DFT results

Calculations on orthorhombic Mn2Ca5O8 (space group Immm, #71) with r²SCAN yield a net spin moment of 0.00 μB/atom.